Simulation summary

According to PET-OMat-S (machine-learned potential), orthorhombic Ag3Au8Ga2 in Cmmm has an average volume per atom of 19.4 Å³ per atom. According to PBEsol, tetragonal Cd4FeOTe4 in I-4 has an average volume per atom of 28.1 Å³ per atom. According to PET-OMAD-S (machine-learned potential), monoclinic I2KTl in C2/m has an average volume per atom of 41.9 Å³ per atom. According to MACE-MPA-0+D3(BJ) (machine-learned potential), monoclinic HfSe4Sn in P21/m has an average volume per atom of 25.2 Å³ per atom. At the HSE06 level, cubic ordered Mg0.25Cd0.75S in P-43m shows an average volume per atom of 24.8 Å³ per atom. At the PET-OMat-S (machine-learned potential) level, tetragonal Mo8TiV3 in P-4m2 shows an average volume per atom of 16.4 Å³ per atom. According to SevenNet-l3i5 (machine-learned potential), Zr4TaNbSi4 in P4/m has an average volume per atom of 17.8 Å³ per atom. According to HSE06+D3, monoclinic Al2GaInS2Se2 in Cm has an average volume per atom of 25.6 Å³ per atom. At the r2SCAN level, orthorhombic Co4Ge2Si2Ta3 in Immm shows an average volume per atom of 13.2 Å³ per atom. At the r²SCAN+SOC level, half-Heusler BiPdYb shows an average volume per atom of 25.0 Å³ per atom. According to optPBE-vdW, monoclinic S8Sn2TaTi in P2/m has an average volume per atom of 22.8 Å³ per atom. According to r2SCAN, orthorhombic Bi8Eu3Mg4Sr in Amm2 has an average volume per atom of 31.1 Å³ per atom. At the PBEsol level, hexagonal Ag2PdSn in P-6m2 shows an average volume per atom of 18.2 Å³ per atom. At the PBEsol level, GaSnBi in Cm (remark: doubtful: the k-mesh, or the interpolation on it, may be too coarse) shows an average volume per atom of 25.0 Å³ per atom. At the HSE06 level, tetragonal Al3As3Ga2Sb2 in I-4m2 shows an average volume per atom of 25.3 Å³ per atom. According to SevenNet-l3i5 (machine-learned potential), monoclinic Cu5Ni6Ta in P2/m has an average volume per atom of 11.7 Å³ per atom. According to SevenNet-l3i5 (machine-learned potential), orthorhombic F6OSn4 in P212121 has an average volume per atom of 21.1 Å³ per atom. At the r2SCAN level, monoclinic Ni3O6Tl in C2/m shows an average volume per atom of 13.3 Å³ per atom. According to PET-OMat-S (machine-learned potential), rhombohedral ordered Cd0.25Hg0.75Te in R3m has an average volume per atom of 36.9 Å³ per atom. At the mBEEF level, rhombohedral GdTe2Tl in R-3m shows an average volume per atom of 35.9 Å³ per atom. According to PET-OMat-S (machine-learned potential), tetragonal CoNiTa in I4mm has an average volume per atom of 13.2 Å³ per atom. According to r2SCAN, tetragonal Ga2NY4 in I4/mmm has an average volume per atom of 23.3 Å³ per atom. At the rev-vdW-DF2 level, TaRhCu2Ni2 in Imm2 shows an average volume per atom of 12.4 Å³ per atom. At the LDA level, triclinic Ir4N5P3 in P1 shows an average volume per atom of 11.0 Å³ per atom.